formula, space group, system, method, result
W3Sn, #223, -, DFT (r2SCAN), density of states within about 0.2 eV of the Fermi level 0.509 states/eV per atom
MgZn2F6, #162, -, hybrid DFT (HSE06), calculated band gap 6.95 eV
C4H5N3O5, P-1, -1.2% biaxial strain in the (001) plane, HSE06+D3(BJ), calculated band gap 3.83 eV
Ag2HfS2Se, C2/m, +1% uniaxial strain along [010], PET-OMat-S (machine-learned potential), "energy relative to the unstrained cell 0.429 meV/atom; uniaxial stress, positive in tension 0.566 GPa"